Calculated properties

According to r2SCAN+rVV10, Ga- and F-doped o-Hf₀.₅Zr₀.₅O₂ (Pca2₁), Ga on 6.25% of cation sites and F on 3.12% of anion sites (stress-free, one quasi-random Hf15Zr15Ga2O62F2 cell, uniform polarization reversal through the tetragonal structure) (remark: the tetragonal structure is distorted) has an average relative displacement of anions and cations on polarization reversal of 0.511 angstrom and a path-averaged effective charge of an anion of -1.88 e. According to HSE06 on r2SCAN geometries, an In atom (bonded to 6 O; 2.91 Å from the defect) at interstitial H (charge -1; as a hydroxyl; nearest metals Ga at 2.4 Å, In at 2.7 Å, Ga at 2.7 Å, In at 2.9 Å and Ga at 3.2 Å) in a-InGaZnO₄ (cooling rate 3 K/ps) (remark: such values missed their lab check, which had only other elements; a learned potential made the glass; it may ionize in a larger cell; metals trap two of the electrons, and in HSE06 such forms are almost never as stable as charge +1) has a ¹¹⁵In quadrupolar coupling constant C_Q of 171 MHz. At the B3LYP-D4/C-PCM level, the second transition state in the aqueous oxidation of the Si-Si bond of Si(SiH3)(NH2)(OH)-SiH3 (a cluster model of silicon with nitrogen) by H2O2 (3 further explicit waters, etchant at 1 mol/L, multistep oxidation; at this point: Si-O forms, Si-Si breaks, O-O breaks and H transfer) shows a silicon–silicon separation along the bond to the leaving group of 2.490 angstrom and a magnitude of the unstable-mode frequency of 508 cm^-1. At the PBE0-D3(BJ) level, gaseous MoCl5(NCO) shows a molecular dipole of 0.67 D, an ε_HOMO of -9.00 eV, a calculated ε_LUMO − ε_HOMO of 3.32 eV, a zero-point vibrational energy (ZPVE) of 53.4 kJ mol⁻¹, a molar entropy under standard conditions of pressure, 298 K of 460 J/(mol K) and a strongest IR band position (harmonic) of 2315 cm^-1. At the HSE06//r2SCAN+rVV10 level, monolayer MoS2, after replacing 11.5 S per nm² by 2 O each (1.40 nm² cell) (remark: a rebuilt layer, which a real surface needn't reach) shows an energy of the slab's highest occupied electronic state, with the vacuum level at zero of -7.61 eV and a LUMO level of the slab relative to vacuum of -6.16 eV. At the DFT-r2SCAN level, Si at a Σ = 5 (001) twist boundary in fcc Ir (one solute atom per 0.74 nm²) (remark: only its sign was checked against measurements) shows a Δ(2γ_int) per solute atom in the Rice-Wang model, solute in the as-cleaved position (negative = embrittling) of -0.58 eV and a solute-induced change in work of separation, without solute migration to a more stable surface site of -0.13 J m⁻². According to LAK on r2SCAN geometries, an In atom (bonded to 5 O; to 6 O without the defect; 2.62 Å from the defect) at an O vacancy (charge 0; the missing O was bonded to 2 In and 2 Zn; nearest metals In at 1.4 Å, Zn at 1.8 Å, Zn at 2.6 Å, In at 2.6 Å and Zn at 3.1 Å) in amorphous In-Ga-Zn-O (In:Ga:Zn = 5:1:3) (remark: such values missed their lab check, which had only other elements; a learned potential made the glass) has a ¹¹⁵In quadrupolar coupling constant C_Q of 171 MHz. At the DFT (LDA) level, layered hexagonal GaN alloyed with B (12.5% of the cation sublattice), flat layers imposed (stress-free, one quasi-random Ga42B6N48 cell) (remark: not checked against measurements) shows an a lattice parameter of 3.144 angstrom and a unit-cell dimension along the c axis of 5.004 angstrom. According to HSE06 on r2SCAN+rVV10 geometries, the 2H polytype of WS₂ (P63/mmc) with vanadium replacing 12.5% of the tungsten (2.3×10²¹ dopant atoms per cm³) (bulk layered crystal, periodic array of neutral dopants, at the undoped r2SCAN+rVV10 lattice, no spin-orbit coupling) (remark: this method missed its lab check) has a m*_opt along c (rigid-band model of the undoped host at the same hole density) of 1.11 mₑ and a hole optical effective mass perpendicular to c from the rigid bands of the pristine host at equal carrier density of 0.677 mₑ. At the ωB97M-V//ωB97X-D3(BJ) level, the gas-phase dissociative ionization e⁻ + Mo(iPr)Cl5 → MoCl5⁺ + iPr + 2 e⁻ (remark: not checked against measurements; far from the other functionals) shows an Eth (thermochemical, 0 K) of 9.92 eV. At the harmonic transition-state theory on RPBE//rev-vdW-DF2 level, decomposition of surface-bound H₂O to OH* and H* on Ru/Si-terminated CsCl-type RuSi (110) shows a decadic logarithm of the forward rate coefficient in s⁻¹ at 200 °C of 4.0, a decadic logarithm of the forward rate coefficient in s⁻¹ at 300 °C of 5.3, a decadic logarithm of the forward rate coefficient in s⁻¹ at 400 °C of 6.3, a log10 kb (s⁻¹ per site, unit coverages) at 300 °C of 3.3 and a log10 of the reactive sticking coefficient at 300 °C of -9.5. At the r2SCAN on HSE06 geometries level, N_O in α-alumina (R3̄c, No. 167) (charge 0, spin 1/2, about C2 symmetry, nucleus: O with 4 Al at 1.85 to 1.98 Å, 2.73 Å from the atom with the most spin, mean of 2 alike) (remark: in a test radical the isotropic part was over 25% off the all-electron value) shows a Fermi contact hyperfine coupling a_iso of ¹⁷O of -2.47 MHz and a ¹⁷O anisotropic HFCC A_aniso (A∥ = A_iso + 2A_aniso) of -2.66 MHz. At the r2SCAN + Landauer transport level, the C11b MoSi2(110) / CsCl-type IrAl(110) junction (listed from the bottom up, matched at 8:11 surface cells, strained by up to 2%, each crystal's close-packed rows turned from the last one's by 13°) (remark: this method missed its lab check on sharp joins of pure metals; an idealized interface; sensitive to the cell, as the crystal has few channels) shows an area-specific resistance of 23.6 fΩ m², a mean electron reflectivity (incidence from the lower MoSi₂) of 69.1 %, a R̄ (incident from the upper IrAl) of 89.5 % and a Landauer conductance per unit area of 0.03358 ×10¹⁵ S/m². According to PBEsol ΔSCF on r2SCAN+rVV10 geometries, an O atom (bonded to C, and to Ti of the surface) of intact adsorbed benzaldehyde on clean TiN(100) (coverage 0.86 per nm²) (remark: its lab check passed, but had no case like this) has an O 1s BE (vs. EF, one-point calibration to experiment) of 531.10 eV. According to transition-state theory on r2SCAN+rVV10, the reaction [CHO2]* + Hf(NMe2)4 → NMe2* + [CHO2]Hf(NMe2)3* (Hf(NMe2)4 = tetrakis(dimethylamido)hafnium) at a full inhibitor layer of HCOOH (bound by HCOOH → CHO2* + ½ H2; 7.4 per nm²) on W(110) (clean surface) (1.48 nm² cell, gas at 10 Pa) (remark: not checked against measurements; from a constrained structure, not a true saddle; with estimated vibrations) has a log10 A (s⁻¹), reaction from the adsorbed state, 250 °C of 13.1 and a log10 of the rate constant from the adsorbed state in s⁻¹ at 250 °C of -36.4. According to r2SCAN-D4//ωB97X-D3(BJ), the reactant complex (RC) for the insertion reaction ZrCl₄ + SiF₂ → Zr(SiClF₂)Cl₃ in the gas phase (singlet) (remark: not checked against measurements) has an enthalpy minus the summed enthalpies of the isolated reactants, all at 298 K of -38.8 kJ mol⁻¹. At the ωB97M-V/SMD//B3LYP-D4 level, the first intermediate in the aqueous cleavage of the Si-Si bond of Si(OSiH3)(SiH3)2-SiH3 (a cluster model of silicon under its native oxide) by water (3 further explicit waters, in pure water, associative path; at this point: adduct) shows a Si–Si(leaving group) Wiberg bond index of 0.95, a partial charge on the central Si from IAO population analysis of 0.55 e and an IAO partial charge of the leaving silicon atom of 0.35 e. At the rev-vdW-DF2 level, a single Ag_Al defect 4.0 Å beneath the Al-terminated Al₃Ti(110) surface (remark: this method missed its lab check on pure metals) shows an energy to replace one aluminum atom with silver using the elemental solids as reservoirs of 1.41 eV. At the harmonic transition-state theory on RPBE//rev-vdW-DF2 level, detachment of acac from BH in BHOC(CH₃)(CHC(CH₃)(O))* on Ru(0001), with both fragments remaining adsorbed (acac: acetylacetonate) shows a decadic logarithm of the forward rate coefficient in s⁻¹ at 200 °C of -1.6, a decadic logarithm of the forward rate coefficient in s⁻¹ at 300 °C of 0.9, a decadic logarithm of the forward rate coefficient in s⁻¹ at 400 °C of 2.7 and a log10 kb (s⁻¹ per site, unit coverages) at 300 °C of 5.8. At the rev-vdW-DF2 with HSE06 band edges level, Mg on Al's site in Al7BN8 (Cm) (an ordered alloy, on the 4b site with 4 N neighbours at a mean 1.90 Å, with the pure elements as reservoirs) (remark: a lower state may be missing; not checked against measurements) shows a formation energy with the Fermi level at midgap of 1.75 eV and an equilibrium charge state for a mid-gap Fermi level of -1 e. At the PBEsol on rescaled r2SCAN geometries (VASP) level, Zr on Ga's site at the antiphase boundary on (110) in GaSb (F-43m) (charge +1) (remark: not checked against measurements) shows a segregation energy at the site closest to the fault plane (negative = bound) of 0.463 eV and a minimum segregation energy among sites near the fault, negative if attractive of -0.028 eV. According to r2SCAN on r2SCAN+rVV10 geometries, a surface Si atom (bonded to 3 O, and to F of the adsorbate; 1.5 Å below the adsorbate-free surface's top heavy atom) beside reacted XeF2 (split into FXe (on O) and F (on Si)) on dehydrated amorphous SiO₂ with strained, exposed Si sites and 1.4 free OH/nm² (coverage 0.69 per nm²) (remark: one small patch, and a learned potential made the glass; the surface is metastable, as it has a lower form; other products may be lower) has a ground-state partial charge on Si from Bader analysis of 3.25 e and a final-state Bader charge of Si, including the core-hole charge of 3.54 e. According to DFT-r2SCAN, interstitial F at the coincidence interface of tetragonal MoSi2(110) with Ti(0001) (one solute atom per 0.71 nm², matched at 4:9 surface cells, rotated by 0.1°, Ti strained by 2.8% and 2.5%) (remark: not checked against measurements; an idealized interface, with no sites tried inside the Ti) has a most negative segregation energy from an interstitial site in bulk MoSi₂ (negative if segregation is favoured) of -6.02 eV. According to rev-vdW-DF2, Cu(dmap)2 adsorbed on Al-terminated θ-CuAl2(001) precovered with 1.1 dmap per nm² (1.83 nm² cell, dmap: 1-dimethylamino-2-propoxide) (remark: this method missed its lab check on clean surfaces; the surface itself rearranges) has an adsorption energy E_ads (negative = bound) of -4.29 eV and a change in E_ads with respect to the pristine surface (positive = less strongly bound) of 0.31 eV.